First-principles data

A Ga atom (bonded to 4 O; 3.49 Å from the defect) at interstitial H (charge +1; as a hydroxyl; nearest metals Ga at 2.4 Å, Zn at 2.4 Å, Zn at 2.5 Å, Zn at 2.9 Å and Zn at 3.0 Å) in amorphous gallium zinc oxide with an atomic Ga:Zn ratio of 1:2 was studied in LAK on r2SCAN geometries (remark: such values missed their lab check; a learned potential made the glass; includes a lasting rearrangement of the glass), where its ⁷¹Ga C_Q equals -22.6 MHz.

Within r2SCAN, a Ga atom (bonded to 4 O at 1.83 to 1.86 Å) in amorphous In-Ga oxide (In:Ga = 1:5) (defect-free, quenched sample 5) (remark: such values missed their lab check; a learned potential made the glass) is found to have a ⁷¹Ga C_Q of 11.3 MHz and a quadrupolar asymmetry of 0.71.

Within HSE06 on r2SCAN geometries, a Ga atom (neighbours O at 1.81, 1.84 and 1.90 Å; H at 1.66 Å; nearest metal In at 3.06 Å; 1.66 Å from the defect) at an O vacancy holding two H (charge +2; as one H on metal and a hydroxyl; the missing O was bonded to 2 In and 2 Ga; nearest metals Ga at 1.9 Å, In at 2.2 Å, In at 2.3 Å, Ga at 3.3 Å and Ga at 3.5 Å) in amorphous indium gallium oxide with an atomic In:Ga ratio of 2:1 (remark: such values missed their lab check; a learned potential made the glass) is found to have a ⁷¹Ga C_Q of -18.2 MHz and a quadrupolar asymmetry of 0.40.

Within HSE06 on r2SCAN geometries, a Ga atom (bonded to 5 O; 3.42 Å from the defect) at interstitial H (charge -1; as H on metal; nearest metals Ga at 1.7 Å, Ga at 1.9 Å, In at 3.3 Å, Ga at 3.4 Å and Ga at 3.4 Å) in amorphous indium gallium oxide with an atomic In:Ga ratio of 1:2 (remark: such values missed their lab check; a learned potential made the glass; usually not the lowest form at this charge) is found to have a ⁷¹Ga C_Q of -25.8 MHz.

A Ga atom (bonded to 5 O; to 4 O without the defect; 3.39 Å from the defect) at an O vacancy (charge +2; the missing O was bonded to 2 Ga and 1 Zn; nearest metals Zn at 2.2 Å, Ga at 2.9 Å, Ga at 3.4 Å, Ga at 3.4 Å and Zn at 3.4 Å) in amorphous Ga-Zn oxide (Ga:Zn = 2:1) was studied in r2SCAN (remark: such values missed their lab check; a learned potential made the glass; includes a lasting rearrangement of the glass), where its ⁷¹Ga C_Q equals 28.0 MHz and its quadrupolar asymmetry equals 0.67.

A Ga atom (bonded to 4 O; 3.26 Å from the defect) at an O vacancy (charge +2; the missing O was bonded to 2 Ga and 1 Zn; nearest metals Ga at 1.6 Å, Ga at 2.0 Å, Zn at 2.4 Å, Ga at 3.3 Å and Zn at 3.3 Å) in amorphous In-Ga-Zn oxide (In:Ga:Zn = 1:3:6) was studied in r2SCAN (remark: such values missed their lab check; a learned potential made the glass; includes a lasting rearrangement of the glass; the sign means little, as η is near 1), where its ⁷¹Ga C_Q equals 15.6 MHz and its quadrupolar asymmetry equals 0.98.

A Ga atom (bonded to 4 O; 3.53 Å from the defect) at an O vacancy with one H 2.2 Å away (charge -1; as H on metal; the missing O was bonded to 1 Ga and 3 Zn; the metals nearest to the vacant site are Zn at 1.5 Å, Zn at 1.9 Å, Zn at 2.1 Å, Ga at 2.3 Å and Ga at 3.4 Å) in amorphous gallium zinc oxide with an atomic Ga:Zn ratio of 1:1 was studied in LAK on r2SCAN geometries (remark: such values missed their lab check; a learned potential made the glass; the structure isn't a minimum in HSE06; metals trap two of the electrons), where its ⁷¹Ga C_Q equals 10.6 MHz.

A Ga atom (bonded to 5 O at 1.90 to 2.02 Å) in a-Ga2O3 (defect-free, melt-quenched sample 6) was studied in HSE06 on r2SCAN geometries (remark: such values missed their lab check; a learned potential made the glass; the sign means little, as η is near 1), where its ⁷¹Ga C_Q equals -19.0 MHz.